Computed values

crystal; symmetry; case; method; remark; surface energy γ [J m⁻²]; experiment
MnNi3(0001) surface; P6_3/mmc; 6.1 Å thick layer; MEAM (force field); -; 1.5; -
Zr2N2Te; P63/mmc; (11-20) surface, 7.3 Å film; r2SCAN+SOC; doubtful: it includes the strain energy of another functional's geometry; 1.0; -
hcp Al(10-11) surface; P6_3/mmc; 15.3 Å thick layer; HSE06; doubtful: it includes the strain energy of another functional's geometry; 0.9; Al (Fm-3m): mean surface energy = 0.98 J/m²
Au4Sn2Bi3(110) surface; C2/m; 7.9 Å thick layer; MS-B86bl; doubtful: it includes the strain energy of another functional's geometry; 0.4; -
PdNi2B; Cmcm; (010) surface, 8.3 Å film; HSE06; doubtful: it includes the strain energy of another functional's geometry; 1.7; -
WCr4(110) surface; I4/m; 13.7 Å thick layer; MACE-MPA-0 (machine-learned potential); -; 3.4; -
CaYIr(110) surface; F-43m; 7.1 Å thick layer; N12-SX; doubtful: it includes the strain energy of another functional's geometry; 1.0; -
Y3RhNi(010) surface; P2_1/m; 5.9 Å thick layer; HSE06; doubtful: it includes the strain energy of another functional's geometry; 1.1; -
KInSbH(11-20) surface; R3m; 9.1 Å thick layer; PBEsol; -; 0.4; -
Ra2PbTeO6; Fm-3m; (110) surface, 9.2 Å film; HSE06; -; 0.7; -
Ca4PtAu(101) surface; P4/mmm; 4.0 Å thick layer; r2SCAN; -; 0.5; -
YbPb3(111) surface; Pm-3m; 8.3 Å thick layer; TM; doubtful: it includes the strain energy of another functional's geometry; 0.7; -